DFT results

| crystal | space group | system | method | magnetization M [μB/atom] |
|---|---|---|---|---|
| Gd3Si7 | Cmmm | - | HSEsol | 2.11 |
| Fe2CoPt2Ni3 | Pmmm | pressure: 4 GPa | r²SCAN | 1.41 |
| Ni2GeO4 | Fd-3m | - | AM05 | 0.57 |
| CoNi3Cu2 | P-3m1 | - | HSEsol | 0.71 |